At the PBEsol on HSE06 geometries level, substitutional S in diamond (C) (charge +1, spin 1/2, about C3v symmetry, nucleus: C with 4 C at 1.54 to 1.56 Å, 2.94 Å from the atom with the most spin, mean of 3 alike) shows a ¹³C Fermi contact term a of 33.8 MHz, a ¹³C anisotropic hyperfine parameter b (A∥ = a + 2b) of 0.90 MHz and a site spin magnetisation (Voronoi-cell integration) of 0.009 electrons.

According to DD-PBE0 on HSE06 geometries, a C–Mg defect pair (C_i–Mg_Si) in 4H-SiC in P6_3mc, #186 (4H polytype, charge +1, spin 1/2, on the quasi-cubic site of Si, about Cs symmetry, nucleus: C with 4 Si at 1.87 to 1.90 Å, 4.27 Å from the atom with the most spin, mean of 2 alike) has a ¹³C Fermi contact term a of 11.2 MHz, a ¹³C anisotropic hyperfine parameter b (A∥ = a + 2b) of 1.76 MHz and a site spin magnetisation (Voronoi-cell integration) of 0.016 electrons.